First-principles data

the homogeneous gas reaction in which RhCl3 and BBr3 swap ligands to yield RhBrCl2 and BBr2Cl was studied in ωB97X-D3(BJ) (remark: a ground state's spin is unsure), where its interatomic distance R(Rh-Br) of the newly created bond in the first product equals 2.29 angstrom, its Mayer bond order (MBO) of the newly formed Rh–Br bond in the first product equals 1.13 and its Hirshfeld atomic charge of rhodium in product 1 equals 0.44 e.
the gas-phase protolysis Rh(EtCp)(CO)2 + HBr → RhBr(CO)2 + EtCpH (EtCpH: 1-ethylcyclopentadiene) was studied in ωB97X-D3(BJ), where its interatomic distance R(Rh-Br) of the newly created bond in the first product equals 2.37 angstrom, its Mayer bond order (MBO) of the newly formed Rh–Br bond in the first product equals 0.84, its Hirshfeld atomic charge of rhodium in product 1 equals 0.24 e, its r_H–C (new bond in product 2) equals 1.11 angstrom and its Mayer bond order (MBO) of the newly formed H–C bond in the second product equals 0.92.